DFT results

compound; symmetry; system; functional; remark; result; measured
WMn2AlB4; Pmmm; -; HSE12s; doubtful; mean atomic volume 10.3 Å^3/atom; -
NbTi2O6; P-31m; -; MACE-MPA-0 (machine-learned potential); -; formation enthalpy -2.98 eV per atom; -
rhombohedral Sb2Te3; -; +3.6% shear strain between [11-20] and [1-100]; GW (G0W0 from HSE06); -; theoretical band gap 0.24 eV; unstrained Sb2Te3 (rhombohedral, R-3m): band gap 0.3 eV
Ba2TlPCl2; #187; -; r2SCAN meta-GGA; without LO-TO splitting; maximum zone-center phonon frequency (no LO-TO splitting) 250 1/cm; -
ordered TiS0.2Se1.8; #156; -; rVV10; -; "density of states N(E) averaged over approximately EF ± 0.4 eV 0.409 states/eV per atom; VRH shear modulus G 23.21 GPa; E_VRH 58.09 GPa; elastic stiffness constant C11 108.5 GPa; elastic stiffness constant C12 27.00 GPa; elastic stiffness constant C13 17.79 GPa"; -
TaMo2Se4Te2; #156; -; HSE06+D3(BJ); -; theoretical band gap 0.00 eV; -
Li2SiSe2S; #36; -; r2SCAN+rVV10; -; mh* (harmonic average over directions) 0.882 m_0; -
Ge7C; #25; +2% biaxial strain in the (010) plane; GGA-PBEsol; -; "density of states N(E) averaged over approximately EF ± 0.2 eV 0.086 states/eV per atom; energy difference ΔE with respect to the unstrained lattice 8.221 meV atom⁻¹; half-trace of the in-plane stress tensor (compression negative) 3.339 GPa"; -
3R-AgInO2; -; -; RPA@r2SCAN; doubtful: it includes the strain energy of another functional's geometry; formation enthalpy -1.25 eV per atom; -
Mg4Zn3O7; R3m; -1.5% biaxial strain in the (11-20) plane; GGA-PBEsol; -; theoretical band gap 2.38 eV; -
ordered Ta0.5Nb0.5S2; #10; -; rev-vdW-DF2; -; "refractive index at a wavelength of 193 nm 2.116; Im(ñ) at 193 nm 2.202"; -
MnRu3Al2; #123; -; GGA-PBEsol; not the ground state; mean atomic volume 13.0 Å^3/atom; -
BaVF6; #166; -; ωB97X; -; largest local spin magnetic moment μ_spin 0.940 μB; -
IrRhNi4Al6; I4mm; -; GGA-PBEsol; without LO-TO splitting; maximum zone-center phonon frequency (no LO-TO splitting) 379 1/cm; -
ordered Mg0.5Cd0.5Te; #38; +1% uniaxial strain along [010]; PET-OMAD-S (machine-learned potential); -; mean atomic volume 33.9 Å^3/atom; -
LaY4; Cmmm; -; PET-OMat-S (machine-learned potential); -; mean atomic volume 33.6 Å^3/atom; -